Computed values

Fr5H3Br2 [C2/m, monoclinic] / r2SCAN+rVV10 / mh* (7° from a*): 2.7 mₑ / mh* along b: 3.6 mₑ / effective mass of holes at 7° to the c-axis: 48 mₑ
RbFeInF6 [C2, monoclinic] / r2SCAN+U / hole eff. mass (a direction): 50 mₑ
FeNbF6 [P-1] / r2SCAN+U / mh* (21° from a*): 3.7 mₑ / effective mass of holes at 20° to the c-axis: 14 mₑ / mh* (8° from b): 19 mₑ
KCuCl4 [P21/c, monoclinic] / r2SCAN+rVV10 / hole effective mass mh* at 2° from the (001) normal: 6.5 mₑ / mh* along b: 9.5 mₑ / effective hole mass along a direction 2° from the a axis: 10 mₑ
Na2LiNp3Se6 [C2/m] / r2SCAN+rVV10 / mh* along b: 1.0 mₑ / effective hole mass along a direction 5° from the a axis: 1.1 mₑ / hole effective mass mh* at 5° from the (001) normal: 10 mₑ
PbCu4(SeO3)4Br2 [C2/c, monoclinic] / r2SCAN / hole eff. mass (a direction): 12 mₑ / mh* along b: 48 mₑ
Na5MoO5 [C2/m] / r2SCAN+U / mh* along b: 2.8 mₑ / mh* at 26° from [101]: 3.9 mₑ
K2TcN3 [Cmcm, orthorhombic] / r2SCAN / mh* along b: 5.9 mₑ / hole eff. mass (c direction): 6.1 mₑ
YAgSnS3 [Pnma] / r2SCAN / mh* along b: 0.89 mₑ / hole eff. mass (c direction): 0.90 mₑ / hole eff. mass (a direction): 2.5 mₑ
PdH2S4O14 [P21/c] / r2SCAN+rVV10 / hole eff. mass (c direction): 2.0 mₑ / mh* along b: 3.9 mₑ
α′-AlH3 / r2SCAN / mh* along b: 0.58 mₑ / hole eff. mass (a direction): 1.4 mₑ / hole eff. mass (c direction): 2.8 mₑ
Ac2O3 [P-3m1, trigonal] / r2SCAN / mh (∥ ab): 2.3 mₑ / hole eff. mass (c direction): 1.4 mₑ
ordered Hg0.75Cd0.25S [Pmn21, orthorhombic] / r2SCAN+rVV10 / hole eff. mass (a direction): 0.86 mₑ / mh* along b: 0.87 mₑ / hole eff. mass (c direction): 1.3 mₑ
As2Se2Cl [P-1, triclinic] / r2SCAN+rVV10 / mh* at 3° from [1−11]: 0.52 mₑ / mh* at 27° from [10−1]: 1.5 mₑ / mh* at 16° from [011]: 5.2 mₑ
Rb3BrF2 [Immm] / r2SCAN+rVV10 / hole eff. mass (a direction): 0.84 mₑ / mh* along b: 6.6 mₑ
Ag2BeBr4 [I-42m] / r2SCAN+rVV10 / mh (∥ ab): 1.7 mₑ / hole eff. mass (c direction): 1.9 mₑ
La2NIBr2 [C2/m, monoclinic] / r2SCAN+rVV10 / mh* along b: 0.84 mₑ
PmTb3S6 [P21/m, monoclinic] / r2SCAN / mh* at 2° from [10−1]: 0.35 mₑ / mh* along b: 1.5 mₑ / mh* at 4° from [101]: 2.0 mₑ
K2Fe(SO4)F3 [Pbcn] / r2SCAN+U / mh* along b: 10 mₑ / hole eff. mass (c direction): 12 mₑ
Ba2MgMo4O10(SeO3)4 [P1, triclinic] / r2SCAN+U / effective hole mass along a direction 7° from the a axis: 40 mₑ
K2Sc2PaSe6 [C2/m, monoclinic] / r2SCAN+rVV10 / effective hole mass along a direction 2° from the a axis: 36 mₑ
InSCl [P21/c, monoclinic] / r2SCAN+rVV10 / effective hole mass along a direction 4° from the a axis: 1.1 mₑ / mh* along b: 8.8 mₑ / hole effective mass mh* at 4° from the (001) normal: 9.1 mₑ
LaAtBr2 [P21/m] / r2SCAN+rVV10 / hole effective mass along a*: 0.84 mₑ / mh* along b: 2.1 mₑ / hole eff. mass (c direction): 3.4 mₑ
Na6TlF12 [R-3] / r2SCAN / mh (∥ ab): 5.2 mₑ / hole eff. mass (c direction): 10 mₑ
CsSrHF2 [P4/mmm, tetragonal] / r2SCAN / mh (∥ ab): 1.6 mₑ / hole eff. mass (c direction): 0.48 mₑ
KNbCl6 [C2/c, monoclinic] / r2SCAN+rVV10 / mh* (3° from a*): 3.2 mₑ / effective mass of holes at 3° to the c-axis: 6.9 mₑ / mh* along b: 7.7 mₑ
orthorhombic MgGeN2 / r2SCAN / hole eff. mass (c direction): 0.48 mₑ / mh* along b: 2.7 mₑ / hole eff. mass (a direction): 3.6 mₑ
C4H9NO [P21/c, monoclinic] / r2SCAN+rVV10 / mh* along b: 17 mₑ / effective hole mass along a direction 4° from the a axis: 22 mₑ
NaTlPbCl6 [P-31c, trigonal] / r2SCAN+rVV10 / mh (∥ ab): 5.4 mₑ / hole eff. mass (c direction): 9.6 mₑ
Rb2KGdI6 [C2, monoclinic] / r2SCAN+rVV10 / hole effective mass mh* at 8° from the (001) normal: 0.88 mₑ / effective hole mass along a direction 8° from the a axis: 4.2 mₑ / mh* along b: 4.9 mₑ
BaGaWO5 [C2/c, monoclinic] / r2SCAN+U / hole eff. mass (c direction): 1.1 mₑ / mh* along b: 22 mₑ / hole effective mass along a*: 24 mₑ
FrNa2BS3 [Pmmn, orthorhombic] / r2SCAN+rVV10 / hole eff. mass (a direction): 0.78 mₑ / hole eff. mass (c direction): 1.4 mₑ / mh* along b: 11 mₑ